Simulation summary

Within r2SCAN, Bi4Se3O4 (Amm2, No. 38) ((010) in-plane biaxial strain of -3.6%) (remark: without LO-TO splitting) is found to have a top zone-centre optical mode of 426 cm^-1. Within HSE06, half-Heusler ScRhTe (under biaxial strain of +2.25% in the (001) plane, other dimensions fixed) (remark: without LO-TO splitting) is found to have a top zone-centre optical mode of 217 cm^-1. Within HSE06, MgHgS2 (P3m1, No. 156) (+1.5% axial strain in the [1-100] direction) (remark: without LO-TO splitting) is found to have a top zone-centre optical mode of 358 cm^-1. InGaAlP3 (Cm, No. 8) was studied in r2SCAN (remark: without LO-TO splitting), where its top zone-centre optical mode equals 428 cm^-1. Hf2TaInC (P4/mmm) was studied in PET-OMat-S (machine-learned potential) (remark: without LO-TO splitting), where its top zone-centre optical mode equals 685 cm^-1. Zr3Ga5 (Pmmm, No. 47) (at the lattice parameters of Ti3Ga5) was studied in PBEsol (remark: without LO-TO splitting), where its top zone-centre optical mode equals 310 cm^-1. BaCuAs2 (Cmcm, No. 63) (at the lattice parameters of BaPdAs2) was studied in SevenNet-l3i5 (machine-learned potential) (remark: without LO-TO splitting), where its top zone-centre optical mode equals 162 cm^-1. La2Zn2AsSbO2 (P4mm) was studied in MACE-MPA-0 (machine-learned potential) (remark: without LO-TO splitting), where its top zone-centre optical mode equals 421 cm^-1. Within r2SCAN, CoRh7 (Fm-3m) (remark: not the ground state; without LO-TO splitting) is found to have a top zone-centre optical mode of 252 cm^-1. MgIr2Sn2 (P-3m1, No. 164) ((11-20) in-plane biaxial strain of +0.75%) was studied in PET-OMat-S (machine-learned potential) (remark: without LO-TO splitting), where its top zone-centre optical mode equals 286 cm^-1. ZrFe4Au (F-43m, No. 216) (under biaxial strain of -1.5% in the (001) plane, other dimensions fixed) was studied in EAM (force field) (remark: without LO-TO splitting), where its top zone-centre optical mode equals 443 cm^-1. CaHfSb2 (R3m) was studied in AM05 (remark: without LO-TO splitting), where its top zone-centre optical mode equals 192 cm^-1. Within PBEsol, InGaN2 (R3m, No. 160) (remark: without LO-TO splitting) is found to have a top zone-centre optical mode of 682 cm^-1. Within HSE06, Y2ZnSi2 (Immm, No. 71) (remark: without LO-TO splitting) is found to have a top zone-centre optical mode of 375 cm^-1. selenium oxydifluoride (P1, No. 1) (under 1 GPa pressure) was studied in r2SCAN+D3(BJ) (remark: without LO-TO splitting), where its top zone-centre optical mode equals 1009 cm^-1. Within HSE06, TaRh (Cmcm) (remark: without LO-TO splitting) is found to have a top zone-centre optical mode of 218 cm^-1. A15 V3Ni was studied in r2SCAN (remark: without LO-TO splitting), where its top zone-centre optical mode equals 364 cm^-1. AlAu3 (Pm-3m) was studied in EAM (force field) (remark: without LO-TO splitting), where its top zone-centre optical mode equals 213 cm^-1. Within r2SCAN, BaPbTe2 (R-3m) (remark: without LO-TO splitting) is found to have a top zone-centre optical mode of 104 cm^-1. AgHg2BSe4 (I-4) (-1.6% biaxial strain in the (001) plane) was studied in MACE-MPA-0 (machine-learned potential) (remark: without LO-TO splitting), where its top zone-centre optical mode equals 491 cm^-1. FrLaO2 (P63/mmc) was studied in PET-MAD-S 1.6 (machine-learned potential) (remark: without LO-TO splitting), where its top zone-centre optical mode equals 407 cm^-1. Within PET-MAD-S 1.6 (machine-learned potential), CsMgBeCl5 (P1) (remark: without LO-TO splitting) is found to have a top zone-centre optical mode of 636 cm^-1. Within PET-OMat-S (machine-learned potential), HgNi (Pm-3m) (on the lattice of AuNi) (remark: without LO-TO splitting) is found to have a top zone-centre optical mode of 212 cm^-1. BAl4As4Sb (Imm2, No. 44) was studied in r2SCAN (remark: without LO-TO splitting), where its top zone-centre optical mode equals 562 cm^-1.